Calculated properties

In experiments on BN (P63/mmc), the band gap is 6.4 eV (hexagonal, approximate).
Q: What does GW (G0W0 from PBE) give for hexagonal boron nitride?
A: The calculated E_gap is 4.9 eV.

Q: What does DFT (PBE) give for 4H-metallic silver (initial space group P63/mmc) (remark: doubtful)?
A: The average Fermi velocity is 13.64 10⁵ m/s.

Q: What does PET-OMAD-S (machine-learned potential) give for ilmenite lithium metaniobate (pressure: 4 GPa)?
A: The lowest ω_opt(Γ) (< 0 if imaginary) is 169.8 cm-1.

Q: What does EAM (force field) give for ZrW2Mo (P2/m)?
A: The volume per atom is 17 Å³ per atom.

Task: estimate the MACE-MPA-0 (machine-learned potential) result for rhombohedral AuInAsCl (R3m, no. 160) (remark: without LO-TO splitting).
Answer: ω_max(Γ) 227 cm-1

Task: estimate the r2SCAN meta-GGA result for orthorhombic Nb3VO8 (C222, no. 21).
Answer: net magnetization 0.1 μB per atom

Q: What does PET-OMAD-S (machine-learned potential) give for rhombohedral ScZnAlO4 (R3m, no. 160) ((0001) plane strained biaxially by -1%) (remark: without LO-TO splitting)?
A: The ω_max(Γ) is 683 cm-1.

Task: estimate the PBE+D3(BJ) result for rhombohedral SnGeCO (R3m, no. 160).
Answer: volume per atom 15 Å³ per atom